Task: estimate the optB88-vdW on rev-vdW-DF2 geometries result for an ordered monolayer of the phosphonic acid C4H11O3P (R-PO(OH)2 → RPO3* + H2, R = butyl) on bare Ru(0001) (3.17 molecules per nm², 1 per cell) (remark: not checked against measurements).
Answer: ΔE_rxn per molecule (vs uncoated surface + gas, negative if favourable) -2.39 eV

Task: estimate the rev-vdW-DF2 result for an ordered monolayer of the carboxylic acid C9H18O2 (R-COOH → RCOO* + ½ H2, R = octyl) on bare Mo(110) (3.58 molecules per nm², 1 per cell) (remark: not checked against measurements; a carboxylate has bent over, and binds through its carbon too).
Answer: ΔE_rxn per molecule (vs uncoated surface + gas, negative if favourable) -2.99 eV and monolayer formation energy per unit area from the uncoated surface and the gas (negative if favourable) -10.7 eV/nm²

Task: estimate the rev-vdW-DF2 result for an ordered monolayer of the phosphonic acid C11H25O3P (R-PO(OH)2 → RPO3H* + ½ H2, R = undecyl) on clean TiN(100) surface (grafting density 4.48 molecules/nm², 2 per simulation cell) (remark: not checked against measurements).
Answer: ΔE_rxn per molecule (vs uncoated surface + gas, negative if favourable) -3.92 eV, monolayer formation energy per unit area from the uncoated surface and the gas (negative if favourable) -17.6 eV/nm² and WF of the uncoated surface 3.19 eV

Q: What does BEEF-vdW on rev-vdW-DF2 geometries give for an ordered monolayer of the aminosilane C15H35NOSi (O-H* + R-SiMe2(NMe2) → O-SiMe2R* + HNMe2, R = 11-hydroxyundecyl) on α-quartz SiO₂(0001) slab with a geminal hydroxyl coverage of 9.7 OH/nm² (grafting density 1.95 molecules/nm², 2 per simulation cell) (remark: not checked against measurements)?
A: The ΔE_rxn per molecule (vs uncoated surface + gas, negative if favourable) is -1.23 eV.

Task: estimate the BEEF-vdW on rev-vdW-DF2 geometries result for an ordered monolayer of the thiol C4H10S (R-SH → RS* + ½ H2, R = butyl) on bare (0001)-oriented cobalt surface (grafting density 4.76 molecules/nm², 1 per simulation cell) (remark: not checked against measurements).
Answer: ΔE_rxn per molecule (vs uncoated surface + gas, negative if favourable) -1.42 eV and WF of the uncoated surface 5.13 eV

Q: What does optB88-vdW on rev-vdW-DF2 geometries give for an ordered monolayer of the alkene C13H26 (Si-H* + R-CH=CH2 → Si-CH2CH2R*, R = undecyl) on H-terminated Si(111) (one H per surface Si atom) (grafting density 3.91 molecules/nm², 2 per simulation cell) (remark: not checked against measurements)?
A: The ΔE_rxn per molecule (vs uncoated surface + gas, negative if favourable) is -2.63 eV.

Q: What does BEEF-vdW on rev-vdW-DF2 geometries give for an ordered monolayer of the carboxylic acid C9H18O2 (R-COOH → RCOO* + H*, R = octyl, H* on a surface anion) on clean Cu₂O(111) surface (grafting density 4.84 molecules/nm², 3 per simulation cell) (remark: not checked against measurements; a non-stoichiometric surface may be more stable; not every molecule is bonded to the surface; protons moved, so the layer isn't quite the equation's product; includes a rearrangement of the surface)?
A: The ΔE_rxn per molecule (vs uncoated surface + gas, negative if favourable) is -1.49 eV.

Q: What does r2SCAN+rVV10 on rev-vdW-DF2 geometries give for an ordered monolayer of the carboxylic acid C7H6O2 (R-COOH → RCOO* + H*, R = phenyl, H* on a surface anion) on adsorbate-free monoclinic HfO₂(-111) surface (grafting density 2.29 molecules/nm², 1 per simulation cell) (remark: not checked against measurements)?
A: The ΔE_rxn per molecule (vs uncoated surface + gas, negative if favourable) is -3.06 eV.

Q: What does optB88-vdW on rev-vdW-DF2 geometries give for an ordered monolayer of the phosphonic acid C4H11O3P (R-PO(OH)2 → RPO3H* + ½ H2, R = butyl) on bare Au(111) (3.43 molecules per nm², 1 per cell) (remark: not checked against measurements; without the herringbone reconstruction)?
A: The ΔE_rxn per molecule (vs uncoated surface + gas, negative if favourable) is -0.90 eV.

Task: estimate the r2SCAN+rVV10 on rev-vdW-DF2 geometries result for an ordered monolayer of the alcohol C4H10O (R-OH → RO* + ½ H2, R = butyl) on bare (111)-oriented copper surface (grafting density 4.55 molecules/nm², 1 per simulation cell) (remark: not checked against measurements).
Answer: ΔE_rxn per molecule (vs uncoated surface + gas, negative if favourable) -0.68 eV and WF of the uncoated surface 4.94 eV

Q: What does optB88-vdW on rev-vdW-DF2 geometries give for an ordered monolayer of the phosphonic acid C6H6F9O3P (R-PO(OH)2 → RPO3H* + ½ H2, R = 1H,1H,2H,2H-perfluorohexyl) on bare W(110) (2.83 molecules per nm², 1 per cell) (remark: not checked against measurements)?
A: The ΔE_rxn per molecule (vs uncoated surface + gas, negative if favourable) is -3.17 eV.

Task: estimate the r2SCAN+rVV10 on rev-vdW-DF2 geometries result for an ordered monolayer of the amine C6H7N (R-NH2 → RNH2*, R = phenyl) on bare anatase TiO2(101) (3.45 molecules per nm², 2 per cell) (remark: not checked against measurements).
Answer: ΔE_rxn per molecule (vs uncoated surface + gas, negative if favourable) -1.48 eV

Q: What does BEEF-vdW on rev-vdW-DF2 geometries give for an ordered monolayer of the carboxylic acid C7H6O2 (R-COOH → RCOO* + H*, R = phenyl, H* on a surface anion) on alpha-phase Al₂O₃ with a clean exposed (0001) plane (grafting density 5.11 molecules/nm², 2 per simulation cell) (remark: not checked against measurements)?
A: The ΔE_rxn per molecule (vs uncoated surface + gas, negative if favourable) is -2.11 eV.

Task: estimate the BEEF-vdW on rev-vdW-DF2 geometries result for an ordered monolayer of the phosphonic acid C6H7O3P (R-PO(OH)2 → RPO3H* + H*, R = phenyl, H* on a surface anion) on adsorbate-free monoclinic WO₃(001) surface (grafting density 1.84 molecules/nm², 1 per simulation cell) (remark: not checked against measurements; protons moved, so the layer isn't quite the equation's product).
Answer: ΔE_rxn per molecule (vs uncoated surface + gas, negative if favourable) -1.64 eV

Q: What does rev-vdW-DF2 give for an ordered monolayer of the thiol C8H18S (R-SH → RS* + H*, R = octyl, H* on a surface anion) on clean GaN(10-10) surface (grafting density 4.06 molecules/nm², 2 per simulation cell) (remark: not checked against measurements)?
A: The ΔE_rxn per molecule (vs uncoated surface + gas, negative if favourable) is -3.30 eV and the monolayer formation energy per unit area from the uncoated surface and the gas (negative if favourable) is -13.4 eV/nm².

Q: What does BEEF-vdW on rev-vdW-DF2 geometries give for an ordered monolayer of the thiol C12H26S (R-SH → RS* + ½ H2, R = dodecyl) on bare Ir(111) (3.93 molecules per nm², 1 per cell) (remark: not checked against measurements; a thicker slab probably binds a little more strongly)?
A: The ΔE_rxn per molecule (vs uncoated surface + gas, negative if favourable) is -2.11 eV.

Task: estimate the BEEF-vdW on rev-vdW-DF2 geometries result for an ordered monolayer of the alcohol C18H38O (R-OH → RO* + H*, R = octadecyl, H* on a surface anion) on adsorbate-free monoclinic ZrO₂(-111) surface (grafting density 2.25 molecules/nm², 1 per simulation cell) (remark: not checked against measurements).
Answer: ΔE_rxn per molecule (vs uncoated surface + gas, negative if favourable) -2.35 eV

Q: What does optB88-vdW on rev-vdW-DF2 geometries give for an ordered monolayer of the thiol C18H38S (R-SH → RS* + H*, R = octadecyl, H* on a surface anion) on bare rutile SnO2(110) (grafting density 4.66 molecules/nm², 2 per simulation cell) (remark: not checked against measurements; sensitive to the slab's thickness; the slab's gap closes, so charge may pass between its sides)?
A: The ΔE_rxn per molecule (vs uncoated surface + gas, negative if favourable) is -3.35 eV.

Task: estimate the rev-vdW-DF2 result for an ordered monolayer of the alkyne C6H10 (Ge-H* + R-C≡CH → Ge-CH=CHR*, R = butyl) on hydrogen-terminated germanium (100) 2×1 surface with one hydrogen atom on every dimer atom (grafting density 3.13 molecules/nm², 1 per simulation cell) (remark: not checked against measurements).
Answer: ΔE_rxn per molecule (vs uncoated surface + gas, negative if favourable) -2.15 eV and monolayer formation energy per unit area from the uncoated surface and the gas (negative if favourable) -6.7 eV/nm²

Q: What does BEEF-vdW on rev-vdW-DF2 geometries give for an ordered monolayer of the thiol C12H10S (R-SH → RS* + ½ H2, R = biphenyl-4-yl) on bare (111)-oriented silver surface (grafting density 4.63 molecules/nm², 2 per simulation cell) (remark: not checked against measurements; without the metal adatoms that real thiolates bind)?
A: The ΔE_rxn per molecule (vs uncoated surface + gas, negative if favourable) is -0.66 eV.

Q: What does optB88-vdW on rev-vdW-DF2 geometries give for an ordered monolayer of the silanetriol C8H20O3Si (O-H* + R-Si(OH)3 → O-Si(OH)2R* + H2O, R = octyl) on β-Si₃N₄(0001) surface bearing 6.0 OH and 6.0 NH per square nanometer (grafting density 2 molecules/nm², 1 per simulation cell) (remark: not checked against measurements; the silanes aren't cross-linked)?
A: The ΔE_rxn per molecule (vs uncoated surface + gas, negative if favourable) is -1.55 eV.

Q: What does BEEF-vdW on rev-vdW-DF2 geometries give for an ordered monolayer of the thiol C12H26S (R-SH → RS* + H*, R = dodecyl, H* on a surface anion) on bare wurtzite ZnO(10-10) (grafting density 4.47 molecules/nm², 3 per simulation cell) (remark: not checked against measurements)?
A: The ΔE_rxn per molecule (vs uncoated surface + gas, negative if favourable) is -2.23 eV.

Task: estimate the rev-vdW-DF2 result for an ordered monolayer of the thiol C10H5F17S (R-SH → RS* + ½ H2, R = 1H,1H,2H,2H-perfluorodecyl) on bare (110)-oriented tantalum surface (grafting density 3.26 molecules/nm², 1 per simulation cell) (remark: not checked against measurements).
Answer: ΔE_rxn per molecule (vs uncoated surface + gas, negative if favourable) -3.57 eV, monolayer formation energy per unit area from the uncoated surface and the gas (negative if favourable) -11.6 eV/nm² and WF of the uncoated surface 4.95 eV